LDA predicts that MoCr₄Al intermetallic [F4̄3m] (uniaxial [110] strain of +1.5%, laterally clamped) has a density of states within about 0.2 eV of the Fermi energy of 0.663 states/eV per atom. HSE06 predicts that LaPt₂Zn₂ intermetallic [P4/mmm] has a calculated band-gap energy of 0.00 eV. HSE06 predicts that GaAl₃P₃Bi [R3m] has a formation enthalpy of -0.42 eV atom⁻¹. r2SCAN+D3(BJ) predicts that C6H6N2O4S [Cc] (at 1.5 GPa) (remark: doubtful) has a direction-averaged hole mass mh (harmonic mean) of 2.514 m0. r2SCAN+D3(BJ) gives C5H4N2O3Se2 [P-1] a formation enthalpy of -0.36 eV atom⁻¹. r2SCAN gives Pt₂Tl₃ intermetallic [P3̄m1] a density of states within about 0.2 eV of the Fermi energy of 0.215 states/eV per atom, a Voigt–Reuss–Hill shear modulus of 18.28 GPa, a Hill Young's modulus EH of 51.31 GPa, an elastic stiffness constant C11 of 97.44 GPa, an elastic stiffness constant C12 of 77.32 GPa and an elastic stiffness constant C13 of 76.37 GPa. MS-PBEl predicts that MnCu₄Zn₅ intermetallic [P4/mmm] has a density of states within about 0.2 eV of the Fermi energy of 0.323 states/eV per atom, a spin polarization around the Fermi energy of -18.20 % and a largest on-site spin moment of 2.972 Bohr magnetons. MN15-L predicts that the iridium aluminum oxide IrAlO₄ [I4₁md] (+2% strain applied along the [110] axis) has a density of states within about 0.4 eV of the Fermi energy of 0.286 states/eV per atom. r2SCAN predicts that the yttrium rhodium oxide Y₅Rh₂O₁₂ [C2/m] has a total magnetic moment per atom of 0.16 μB/atom. rVV10 predicts that C₁₈H₁₀Cl₂O₂S₂ [P1̄] has a lowest optical-branch frequency at the BZ center (negative for an imaginary mode) of 58.14 1/cm. HSE06 gives CoAu₃Ta₄ intermetallic [P3̄m1] a calculated band-gap energy of 0.00 eV. PBEsol predicts that Nb₁₀Mo intermetallic [C2/m] has a density of states within about 0.4 eV of the Fermi energy of 1.277 states/eV per atom. PBEsol gives Y₅CuIn₄ intermetallic [P4/mmm] an average volume per atom of 24.3 Å³/atom. PBEsol predicts that Cd2InSn [P21/m] has an average volume per atom of 24.0 Å³/atom. HSE06 gives Ta₂Pd₂GeSi [Pmc2₁] an average volume per atom of 15.3 Å³/atom. r2SCAN+D3(BJ) gives xenon (Xe) [Im3̄m] ([001]–[110] shear strain: +3.6%) a conduction-band effective mass of 0.41 m0. PBEsol predicts that CuTi intermetallic [Pm3̄m] (in the CuHf lattice) has a θD from elastic constants of 315.4 K. Experiment gives unstrained Cu0.5Ti0.5 (alloy, amorphous) a Debye temperature of 326 K (calorimetric, melt-spun ribbon, from low-temperature T^3 term, pulse calorimetry). EAM (force field) gives WAu₇ intermetallic [I4/mmm] (remark: doubtful: it relaxed to a cell whose proportions differ from the given one's by over 8%) a lowest optical-branch frequency at the BZ center (negative for an imaginary mode) of 57.06 1/cm. PBEsol gives the copper cobalt gallium selenide Cu₂CoGaSe₄ [I4̄2m] a total magnetic moment per atom of 0.30 μB/atom. GLLB-SC predicts that Pb4H6Cl10Si4 [P-1] (-3.6% uniaxial strain along [100], other dimensions held) has a conduction-band effective mass of 1.07 m0. r2SCAN+SOC predicts that HfZrAg₈ intermetallic [C2/m] (+3.6% strain applied along the [100] axis) has a density of states within about 0.2 eV of the Fermi energy of 0.405 states/eV per atom. r2SCAN predicts that Mg₂Pb₃S₃Se₂ [Imm2] (under 8 GPa) has an average volume per atom of 21.8 Å³/atom. PBEsol predicts that Fe₃Pt₁₂Al intermetallic [P4/mmm] (+2.25% (001) biaxial strain, out-of-plane dimension fixed) has a calculated band-gap energy of 0.00 eV. r2SCAN+D3(BJ) predicts that Mg₃Y₂LuN₃O₃ [C2/m] (remark: doubtful) has a direction-averaged hole mass mh (harmonic mean) of 0.344 m0.